Calculated properties

1. rhombohedral SnSb2Se2Te2 [R3m, No. 160], sheet, 1L: r2SCAN+rVV10 calculated band gap E_g 0.43 eV
2. monoclinic MoW3S7Te [Cm, No. 8], sheet, 2-layer-thick film: r2SCAN+D3(BJ) mean nearest-neighbour (NN) spacing 2.425 Å, distance between the outermost atomic planes 10.04 Å, mean layer spacing 6.444 Å
3. (001) tetragonal rutile vanadium dioxide surface, film 5.6 angstroms in thickness: DFT-PBEsol workfunction 4.81 eV [lab value: VO2 (P21/c): work function 4.81 eV]
4. diamond (carbon), (111)-oriented surface, H-terminated 12.3 Å slab: DFT-PBEsol surface energy referenced to the bulk and molecular H2 -0.924 J/m2